Simulation summary

Formula	Space group	Method	Remark	Result
Zr6NiAu2	P-62m	r2SCAN	-	zirconium 4d occupation number per atom 3.1; occupied Zr 4d band centre relative to E_F -1.63 eV; nickel 3d occupation number per atom 8.7; occupied Ni 3d band centre relative to E_F -2.84 eV; gold 5d occupation number per atom 9.5; occupied Au 5d band centre relative to E_F -5.28 eV
Au3SnSb2	I4/mmm	r2SCAN	-	volume-normalized absorption cross section of a small nanosphere in water (400–700 nm) 7.1 μm²/μm³; volume-normalized absorption cross section of a small nanosphere in water (700–1350 nm) 1.6 μm²/μm³
Ta3Nb2In	C2/m	r2SCAN	-	shortest Ta–Nb distance 2.71 Å; d_NN(Nb–Nb) 2.72 Å; shortest Nb–In distance 2.89 Å
Tl3Nd2ErSe6	C2/m	r²SCAN+rVV10	4f levels left out	energy above the convex hull 4 meV per atom; volumetric mass density 7.23 g cm⁻³; formation enthalpy with spin-orbit coupling -1.552 eV/atom